Simulation summary

AuScO2 (R-3m)
functional: PBEsol
static dielectric constant: 15.0